DFT results

B2GP-PLYP-D3(BJ)//ωB97X-D3(BJ) run on ionizing electron–CoI(CO)3 collision in the gas phase that yields the CoI(CO)2 cation, a neutral CO fragment and 2 free electrons (remark: not checked against measurements; a ground state's spin is unsure; an electronic state is unsure) finished: thermochemical onset at 0 K = 10.17 eV
B2GP-PLYP-D3(BJ)//ωB97X-D3(BJ) run on gas-phase dissociative ionization e⁻ + CH2FCHF → CHF=CHF + H⁺ + 2 e⁻, parent molecule: 1,2-difluoroethyl radical (remark: not checked against measurements) finished: thermochemical onset at 0 K = 15.20 eV
PBE0-D3(BJ)//ωB97X-D3(BJ) run on gas-phase dissociative electron attachment e⁻ + SnH2(NMe3) → SnH(NMe3) + H⁻ (remark: not checked against measurements) finished: thermochemical onset at 0 K = 2.07 eV
PBE0-D3(BJ)//ωB97X-D3(BJ) run on gas-phase dissociative electron attachment e⁻ + Si(NMe2)3(OH) → Si(NMe2)2(OH)⁻ + NMe2 (remark: not checked against measurements) finished: thermochemical onset at 0 K = 3.08 eV
PBE0-D3(BJ)//ωB97X-D3(BJ) run on gas-phase dissociative electron attachment e⁻ + Al(NEt2) → Al⁻ + NEt2 (remark: not checked against measurements) finished: thermochemical onset at 0 K = 3.05 eV
B2GP-PLYP-D3(BJ)//ωB97X-D3(BJ) run on gas-phase dissociative electron attachment e⁻ + GeH2(iBu) → GeH2 + iBu⁻ (remark: not checked against measurements) finished: thermochemical onset at 0 K = 2.11 eV
ωB97M-V//ωB97X-D3(BJ) run on gas-phase ion-pair formation e⁻ + SiEtF2 → SiEtF⁺ + F⁻ + e⁻ (remark: not checked against measurements) finished: thermochemical onset at 0 K = 10.23 eV
ωB97M-V//ωB97X-D3(BJ) run on the gas-phase ion-pair formation e⁻ + HfCl4(OMe2) → HfCl3(OMe2)⁺ + Cl⁻ + e⁻ (remark: not checked against measurements) finished: thermochemical onset at 0 K = 7.12 eV
B2GP-PLYP-D3(BJ)//ωB97X-D3(BJ) run on gas-phase dissociative electron attachment e⁻ + Ga(MeCp)Me → Ga(MeCp) + CH3⁻ (remark: not checked against measurements) finished: thermochemical onset at 0 K = 0.32 eV
r²SCAN-D4//ωB97X-D3(BJ) run on gas-phase dissociative electron attachment e⁻ + NbEtF4 → NbEtF3 + F⁻ (remark: not checked against measurements) finished: thermochemical onset at 0 K = 2.28 eV
r²SCAN-D4//ωB97X-D3(BJ) run on I-loss channel forming SiF2I⁻ in DEA to gaseous SiF2I2 (remark: not checked against measurements) finished: thermochemical onset at 0 K = 0.42 eV
PBE0-D3(BJ)//ωB97X-D3(BJ) run on gas-phase dissociative ionization e⁻ + TaCl4(StBu) → TaCl4⁺ + StBu + 2 e⁻ (remark: not checked against measurements) finished: thermochemical onset at 0 K = 9.88 eV
PBE0-D3(BJ)//ωB97X-D3(BJ) run on the gas-phase dissociative electron attachment e⁻ + TeO(OH)2 → TeO(OH) + OH⁻ (remark: not checked against measurements) finished: thermochemical onset at 0 K = 1.48 eV
ωB97M-V//ωB97X-D3(BJ) run on the gas-phase ion-pair formation e⁻ + CO(OH)2 → C(OH)2⁺ + O⁻ + e⁻, parent molecule: carbonic acid (remark: not checked against measurements) finished: thermochemical onset at 0 K = 14.25 eV
r²SCAN-D4//ωB97X-D3(BJ) run on the gas-phase dissociative ionization e⁻ + CaF → Ca⁺ + F + 2 e⁻ (remark: not checked against measurements) finished: thermochemical onset at 0 K = 11.72 eV
r²SCAN-D4//ωB97X-D3(BJ) run on gas-phase dissociative electron attachment e⁻ + PdCp → Pd + Cp⁻ (remark: not checked against measurements; a structure keeps a stray imaginary mode) finished: thermochemical onset at 0 K = 0.43 eV
ωB97M-V//ωB97X-D3(BJ) run on gas-phase DEA channel Nb(SiH3)F4 + e⁻ → NbF4⁻ + SiH3 (remark: not checked against measurements) finished: thermochemical onset at 0 K = 0.09 eV
ωB97M-V//ωB97X-D3(BJ) run on gas-phase dissociative ionization e⁻ + IrCp(CO)(N2) → Ir(CO)(N2) + Cp⁺ + 2 e⁻ (remark: not checked against measurements) finished: thermochemical onset at 0 K = 11.70 eV
PBE0-D3(BJ)//ωB97X-D3(BJ) run on the gas-phase dissociative electron attachment e⁻ + VI4 → VI3⁻ + I (remark: not checked against measurements) finished: thermochemical onset at 0 K = -1.57 eV
CCSD(T)//ωB97X-D3(BJ) run on gas-phase dissociative electron attachment e⁻ + MoO2(NMe2) → MoO(NMe2) + O⁻ (remark: not checked against measurements; some of this molecule's thresholds have a large triples correction) finished: thermochemical onset at 0 K = 5.38 eV
B2GP-PLYP-D3(BJ)//ωB97X-D3(BJ) run on the gas-phase ion-pair formation e⁻ + Nb(NtBu)H2 → NbH2⁻ + NtBu⁺ (rearranged) + e⁻ (remark: not checked against measurements; the double hybrid and the other functionals disagree) finished: thermochemical onset at 0 K = 11.18 eV
PBE0-D3(BJ)//ωB97X-D3(BJ) run on ion-pair production in the gas phase (e + GaCl(OH)2 → GaCl(OH)⁺ + OH⁻ + e) (remark: not checked against measurements) finished: thermochemical onset at 0 K = 10.54 eV
B2GP-PLYP-D3(BJ)//ωB97X-D3(BJ) run on the gas-phase dissociative electron attachment e⁻ + SiHFBr2 → SiHBr2⁻ + F (remark: not checked against measurements) finished: thermochemical onset at 0 K = 3.96 eV
PBE0-D3(BJ)//ωB97X-D3(BJ) run on gas-phase dissociative ionization e⁻ + As(iPr)Cl2 → AsCl2⁺ + iPr + 2 e⁻ (remark: not checked against measurements) finished: thermochemical onset at 0 K = 11.08 eV
ωB97M-V//ωB97X-D3(BJ) run on gas-phase ion-pair formation e⁻ + TiCp(OMe) → Ti(OMe)⁺ + Cp⁻ + e⁻ (remark: not checked against measurements) finished: thermochemical onset at 0 K = 8.83 eV
CCSD(T)//ωB97X-D3(BJ) run on CH2F⁺ formation from gas-phase CH3F (e⁻ + CH3F → CH2F⁺ + H + 2e⁻) finished: thermochemical onset at 0 K = 13.28 eV
CCSD(T)//ωB97X-D3(BJ) run on the gas-phase dissociative electron attachment e⁻ + MoCl(NH2) → Mo(NH2) + Cl⁻ (remark: not checked against measurements; a structure keeps a stray imaginary mode) finished: thermochemical onset at 0 K = 0.95 eV
PBE0-D3(BJ)//ωB97X-D3(BJ) run on the gas-phase ion-pair formation e⁻ + PH2 → PH⁺ + H⁻ + e⁻ (remark: not checked against measurements) finished: thermochemical onset at 0 K = 12.86 eV
B2GP-PLYP-D3(BJ)//ωB97X-D3(BJ) run on Ti(O)H⁺ formation from gas-phase Ti(O)H2 (e⁻ + Ti(O)H2 → Ti(O)H⁺ + H + 2e⁻) (remark: not checked against measurements) finished: thermochemical onset at 0 K = 10.14 eV
ωB97M-V//ωB97X-D3(BJ) run on gas-phase dissociative ionization e⁻ + AlMe2(O2CH) → AlMe(O2CH) + CH3⁺ + 2 e⁻ (remark: not checked against measurements) finished: thermochemical onset at 0 K = 13.56 eV
PBE0-D3(BJ)//ωB97X-D3(BJ) run on the gas-phase ion-pair formation e⁻ + MoMe2 → MoMe⁺ + CH3⁻ + e⁻ (remark: not checked against measurements) finished: thermochemical onset at 0 K = 9.71 eV
CCSD(T)//ωB97X-D3(BJ) run on SeBr⁺ formation from gas-phase SeOBr (e⁻ + SeOBr → SeBr⁺ + O + 2e⁻) (remark: not checked against measurements) finished: thermochemical onset at 0 K = 12.94 eV